Compound	Symmetry	Functional	Elastic Debye temperature [K]
Cr2In	I4/mmm	DFT-PBEsol	441.2
orthorhombic VTa$_{2}$Ge$_{6}$	C222	DFT-PBEsol	443.6